Calculated properties

Sc3O4F in Cmcm
functional: r2SCAN
net magnetic moment: 0.00 μB per atom

CeSbNTe2 in #166
functional: r2SCAN
shear modulus: 17 GPa
Young's modulus: 43 GPa

NaBa2SrTi2Ta2O12 in #115, element: Ta
functional: r2SCAN, with a core hole
mean Ta 4f7/2 binding energy with a core hole: 24.84 eV
range of the Ta 4f7/2 binding energies over the sites: 0.00 eV

PtVO4 in #65
functional: r2SCAN+U
bulk modulus: 265 GPa

Li5BaYHgSb4 in P3m1
functional: r2SCANh
formation energy: -0.90 eV per atom

V2Te2O7F2 in #2
functional: r2SCAN+U+rVV10
remark: without scattering by spins
lattice thermal conductivity along a at 300 K by the Boltzmann equation in r2SCAN+U: 2.60 W/(m K)
lattice thermal conductivity along b at 300 K by the Boltzmann equation in r2SCAN+U: 1.21 W/(m K)
lattice thermal conductivity along c at 300 K by the Boltzmann equation in r2SCAN+U: 2.70 W/(m K)
mean lattice thermal conductivity with one isotope of each element at 300 K by the Boltzmann equation in r2SCAN+U: 2.15 W/(m K)
lattice thermal conductivity in its best direction at 300 K by the Boltzmann equation in r2SCAN+U: 2.86 W/(m K)

ZrMo2O8 in #12, wavelength: 213, thickness: 1000, diameter: 30, bias: 2, gap: HSE06, bands: semilocal
functional: HSE06, with r2SCAN's spin-orbit correction
calculated band gap in the photodiode: 4.29 eV

Hf14Zr2C9 in #156
functional: PBEsol
volume: 15.4 Å³ per atom

double perovskite Bi2FeCrO6
functional: HSE06
formation energy: -1.55 eV per atom

Hf4Zr2Mo2ON(211) surface in #139
functional: r2SCAN
surface energy: 2.32 J/m²

YTa3S6 in #182, temperature: 900, bands: hse06, carriers: holes, doping: 19
functional: perturbation theory (r2SCAN)
electronic permittivity, as AMSET was given it: 11.4

Ca2ZnAs2 in #36
functional: HSE06
calculated least direct gap: 1.62 eV
density: 4.09 g/cm³
energy above competing phases: -64 meV/atom

KIrO2 in #194
functional: r2SCAN
density: 8.49 g/cm³
energy above competing phases: 52 meV/atom
cohesive energy: 4.54 eV/atom

monoclinic As2Se3, carriers: electrons
functional: HSE06
least vertical distance from the electrons' band to the next, near its edge, in HSE06, up to 5 eV: 0.04 eV
limited density-of-states mass of the electrons in HSE06: 2.87 mₑ

VRhGe in F-43m, temperature: 300, grain: 20
functional: r2SCAN+rVV10
lattice thermal conductivity in its best direction at 300 K by the Boltzmann equation in r2SCAN: 29.79 W/(m K)
mean lattice thermal conductivity with one isotope of each element at 300 K by the Boltzmann equation in r2SCAN: 31.04 W/(m K)
share of the heat-carrying phonons' scattering that is by four-phonon collisions at 300 K by the Boltzmann equation in r2SCAN: 4.1 %
free path beyond which half of the heat is carried at 300 K by the Boltzmann equation in r2SCAN: 100.6 nm
lattice thermal conductivity along a at 300 K by the Boltzmann equation in r2SCAN: 29.79 W/(m K)
lattice thermal conductivity along b at 300 K by the Boltzmann equation in r2SCAN: 29.79 W/(m K)

CsGaSb3As in #62, temperature: 600, bands: hse06, carriers: electrons, doping: 19
functional: strained cells' stresses (r2SCAN+rVV10)
longitudinal modulus, as AMSET was given it: 55 GPa

BiIn2GaO5 in #187
functional: r2SCAN
contrast of the reflectance between polarisations at 633 nm: 51 points
mean ε2 of the transitions between bands from 800 to 2500 nm: 1.4
mean absorption of a small sphere in water from 700 to 1350 nm: 11.7 μm² per μm³
mean absorption of a small sphere in water from 400 to 700 nm: 34.6 μm² per μm³

BaSr2V2O8 in #166
functional: HSE06
calculated band gap: 5.44 eV

Cs2WO3(TeO3) in #198, (201) surface
functional: r2SCAN
surface energy: 0.30 J/m²

LaZnSbO in P4/nmm, temperature: 300
functional: Boltzmann equation in the hybrid HSE06
mean lattice thermal conductivity at 300 K by the Boltzmann equation in HSE06: 3.59 W/(m K)
lattice thermal conductivity in HSE06 at 300 K in the worst direction: 1.82 W/(m K)
ratio of the lattice thermal conductivity in HSE06 at 300 K in the best direction to that in the worst: 2.5
mean width of the phonons, as a share of their frequency, in HSE06 at 300 K: 2.6 %
share of the lattice thermal conductivity that is tunnelling between modes at 300 K by the Boltzmann equation in HSE06: 4.00 %

CdZn2TeIBr3 in P3m1
functional: r2SCAN
density: 4.88 g/cm³
energy above competing phases: 142 meV/atom
cohesive energy: 2.17 eV/atom
states at Fermi level: 0.15 per eV per atom

MgCdZnAs2 in #142
functional: r2SCAN
calculated band gap: 0.90 eV

CaMgMn2O4 in #31
functional: HSE06
calculated band gap: 2.69 eV

Ti3Be2C4 in #166
functional: r2SCAN
formation energy: -0.74 eV per atom

Bi2MoO6 in Pca21, (110) surface
functional: r2SCAN
ionization potential: 6.30 eV

YHf in P4/nmm
functional: r2SCAN+D4
shear modulus: 30 GPa
Young's modulus: 78 GPa

NaBeP in #129, bands: hse06, direction: fastest, kelvin: 300, field: 100, length: 50
functional: ensemble Monte Carlo (on r2SCAN's valleys corrected by HSE06)
remark: with couplings borrowed from higher states
electron mobility along the field by Monte Carlo: 200 cm²/(V s)

IrGeAs in #31
functional: HSE06
calculated least direct gap: 0.85 eV

Zr3B4N in #166, spin-orbit: if heavy
functional: r2SCAN
phonon-limited resistivity at 300 K along the best direction: 13.23 μΩ cm
ratio of the highest to the lowest resistivity by direction: 1.05
phonon-limited resistivity at 77 K by Ziman's formula in r2SCAN, with any correction for spin-orbit coupling: 0.84 μΩ cm
rise of the phonon-limited resistivity with temperature at 300 K in r2SCAN, with any correction for spin-orbit coupling: 0.479 % per K
Drude lifetime of the electrons at 300 K in r2SCAN, with any correction for spin-orbit coupling: 14.9 fs
plasma energy in r2SCAN, with any correction for spin-orbit coupling: 4.90 eV

MoTeSe(10-13) surface in #186
functional: r2SCAN+rVV10
remark: may be polar
surface energy: 0.98 J/m²

InNb4O5F in #123
functional: r2SCAN
root-mean-square Fermi velocity: 4.32 10⁵ m/s

Si3As4O12 in #5
functional: r2SCAN+rVV10
bulk modulus: 29 GPa